First-principles data

Task: estimate the r²SCAN result for ScPd (Pnma, No. 62).
Answer: ħω_p 3.45 eV, RMS Fermi velocity 3.84 ×10⁵ m/s, electrical resistivity times electron MFP 17.1 ×10⁻¹⁶ Ω m², lowest plasma frequency ωp 2.83 eV, Drude plasma energy (maximum over directions) 4.01 eV and resistivity–mean free path product along the best axis 12.7 ×10⁻¹⁶ Ω m²

Task: estimate the HSE06 result for PdGeTeS2 (C2/m, No. 12).
Answer: theoretical min. direct gap 1.70 eV, bandgap calculated with spin–orbit coupling (SOC) 1.64 eV and theoretical smallest same-k valence-to-conduction gap with SOC 1.64 eV

Task: estimate the r2SCAN+rVV10 result for TlRe3S4Cl2 (P-1, No. 2).
Answer: minimum rhenium–chlorine bond distance d_min 2.39 angstrom, minimum rhenium–sulfur bond distance d_min 2.39 angstrom and minimum thallium–chlorine bond distance d_min 3.00 angstrom

Q: What does r²SCAN give for Pt3CuSi5 (C2/c, No. 15)?
A: The principal component of the electric field gradient at the copper site is 1.77 ×10²¹ V/m², the copper electric field gradient (EFG) asymmetry parameter is 0.23, the absolute value of the nuclear quadrupole coupling constant of copper is 9.41 MHz and the highest pure quadrupole resonance frequency of copper is 4.75 MHz.

Q: What does r2SCAN+U+rVV10 give for Ca2MnCl6 (Pnnm, No. 58)?
A: The minimum manganese–chlorine bond distance d_min is 2.54 angstrom and the minimum calcium–chlorine bond distance d_min is 2.71 angstrom.

Task: estimate the r²SCAN result for ScAu2Al (P6_3/mmc, No. 194).
Answer: per-atom electron population of the occupied Sc(3d) states 1.8, centre of gravity of the occupied Sc 3d states with respect to the Fermi energy -2.61 eV, per-atom electron population of the occupied Au(5d) states 9.6, centre of gravity of the occupied Au 5d states with respect to the Fermi energy -5.69 eV, per-atom electron population of the occupied Al(3p) states 2.6 and centre of gravity of the occupied Al 3p states with respect to the Fermi energy -3.67 eV

Q: What does r²SCAN give for SrCa3Au (P2_1/m, No. 11)?
A: The principal component of the electric field gradient at the strontium site is -1.86 ×10²¹ V/m², the strontium electric field gradient (EFG) asymmetry parameter is 0.59, the absolute value of the nuclear quadrupole coupling constant of strontium is 13.7 MHz and the highest pure quadrupole resonance frequency of strontium is 2.22 MHz.

Task: estimate the r2SCAN+U+rVV10 result for Cs3Cr2I9 (P63/mmc).
Answer: absolute local spin moment on Cr including SOC 3.19 Bohr magnetons

Task: estimate the r²SCAN result for Ba3Ca12Mg (P4/mmm, No. 123).
Answer: interband ε2 at 3 eV 3.0 and interband ε2 at 5 eV 2.9

Q: What does r2SCAN+rVV10 give for PbPtH2F8 (C2/m)?
A: The principal component of the electric field gradient at the lead site is -34.1 ×10²¹ V/m², the lead electric field gradient (EFG) asymmetry parameter is 0.50, the principal component of the electric field gradient at the hydrogen site is 1.99 ×10²¹ V/m², the hydrogen electric field gradient (EFG) asymmetry parameter is 0.03, the absolute value of the nuclear quadrupole coupling constant of hydrogen is 0.137 MHz and the highest pure quadrupole resonance frequency of hydrogen is 0.104 MHz.

Q: What does r2SCAN+U shifted to the HSE06 gap give for Ba2AcUO6 (P21/c)?
A: The refractive index extrapolated to infinite wavelength is 1.96, the ε∞ is 3.86, the optical constant n at 589 nm is 2.00, the double refraction at long wavelengths is 0.019, the birefringence value (Δn) at λ = 589 nm is 0.021 and the νd is 38.

Task: estimate the r²SCAN result for ordered Ba2.5Sr0.5Pd2 (C2/m, No. 12).
Answer: bulk elastic modulus 19 GPa

Q: What does r2SCAN+rVV10 give for C16H12BrN (C2, No. 5)?
A: The per-atom electron population of the occupied Br(4p) states is 5.0 and the Br 4p-band center vs. VBM (occupied states) is -2.07 eV.

Task: estimate the r²SCAN result for La12MgGe5 (Immm, No. 71).
Answer: average volume per atom 31.8 Å^3/atom

Task: estimate the r²SCAN result for Rb2ScTe3O12 (R-3m, No. 166).
Answer: total DOS at the Fermi energy calculated with SOC 0.30 per eV per atom

Task: estimate the r²SCAN result for MgAg6Zn5 (Cmmm, No. 65).
Answer: interband ε2 at 3 eV 11 and interband ε2 at 5 eV 2.9

Task: estimate the r²SCAN result for Cu2Au6Zn (C2/m, No. 12).
Answer: absolute value of the nuclear quadrupole coupling constant of zinc 7.75 MHz and highest pure quadrupole resonance frequency of zinc 2.09 MHz

Q: What does r2SCAN shifted to the HSE06 gap give for RbCuBeSe2 (Cmme, No. 67)?
A: The refractive index extrapolated to infinite wavelength is 2.20, the ε∞ is 4.84, the optical constant n at 589 nm is 2.31, the double refraction at long wavelengths is 0.175, the birefringence value (Δn) at λ = 589 nm is 0.255 and the νd is 13.

Q: What does r²SCAN give for Ba2Sc2O5 (P4/mmm)?
A: The minimum scandium–oxygen bond distance d_min is 1.97 angstrom and the minimum barium–oxygen bond distance d_min is 2.76 angstrom.

Task: estimate the r2SCAN with spin–orbit coupling result for Ca5MnBr12 (C2/m, No. 12).
Answer: magnetocrystalline anisotropy coefficient 0.0030 MJ/m³, E_MAE 0.011 meV per magnetic atom and total spin magnetisation (μ₀M_spin) 0.10 T

Q: What does r²SCAN give for Na2GaF5 (Cmcm, No. 63)?
A: The non-SOC r2SCAN band gap is 6.64 eV.

Q: What does r²SCAN give for Ti2Cu4Zn3 (P-3m1, No. 164)?
A: The reflectance dip wavelength is 420 nm and the reflectance at the dip minimum is 39 %.

Q: What does r²SCAN give for Y2PtSi (Amm2, No. 38)?
A: The elastic constant C11 is 148 GPa, the elastic constant C12 is 85.1 GPa, the elastic constant C13 is 72.1 GPa, the elastic constant C22 is 128 GPa, the elastic constant C23 is 69.5 GPa and the elastic constant C33 is 154 GPa.

Task: estimate the r²SCAN result for HfMo2Al2 (P4/mbm, No. 127).
Answer: principal component of the electric field gradient at the hafnium site -3.94 ×10²¹ V/m², hafnium electric field gradient (EFG) asymmetry parameter 0.00, absolute value of the nuclear quadrupole coupling constant of hafnium 321 MHz, highest pure quadrupole resonance frequency of hafnium 68.8 MHz, principal component of the electric field gradient at the molybdenum site -9.60 ×10²¹ V/m² and molybdenum electric field gradient (EFG) asymmetry parameter 0.07

Task: estimate the r²SCAN result for Ni3Pt2Al4 (C2/m, No. 12).
Answer: per-atom electron population of the occupied Ni(3d) states 8.9, centre of gravity of the occupied Ni 3d states with respect to the Fermi energy -1.93 eV, per-atom electron population of the occupied Pt(5d) states 9.0, centre of gravity of the occupied Pt 5d states with respect to the Fermi energy -4.67 eV, per-atom electron population of the occupied Al(3p) states 2.3 and centre of gravity of the occupied Al 3p states with respect to the Fermi energy -4.78 eV

Q: What does r2SCAN+U shifted to the HSE06 gap give for Rb2UBrCl6 (P1)?
A: The refractive index (589 nm, 6° from c) is 1.47, the RI at 589 nm (vibration direction 25° from a) is 1.50 and the principal refractive index at 589 nm (27° from b) is 1.67.

Task: estimate the r²SCAN result for Er3Pt2Ga9 (Immm, No. 71).
Answer: bare conduction-electron plasma energy Ep 4.14 eV, minimum principal-axis bare plasma energy ħω_p,min 2.83 eV, energy of the lowest-lying plasmon 14.95 eV, opaque-surface solar absorptance α_sol 42 %, visible transmittance T_vis at a film thickness of 10 nm 18 % and width of the photon-energy range with hyperbolic dispersion 0.03 eV

Q: What does r²SCAN give for Y2Pt4Al3 (Cmce, No. 64)?
A: The average volume per atom is 17.8 Å^3/atom.

Q: What does r²SCAN give for Ti5VCo4 (P4/mmm, No. 123)?
A: The net magnetization is 0.11 T and the Fermi-level spin polarization is 46 %.

Task: estimate the r²SCAN result for V2Rh3Ir3 (Amm2).
Answer: absorption cross section per unit volume of a small sphere in water from 400 to 700 nm 5.4 μm²/μm³ and absorption cross section per unit volume of a small sphere in water from 700 to 1350 nm 2.1 μm²/μm³

Q: What does r2SCAN+rVV10 give for Ba8IrAg2 (C2/m)?
A: The net spin moment μS from a spin-orbit calculation is 0.93 μB per formula unit.

Task: estimate the r2SCAN with spin–orbit coupling result for Ta2Fe21B6 (Fm-3m, No. 225).
Answer: mL(Ta) with spins along the a direction -0.047 Bohr magnetons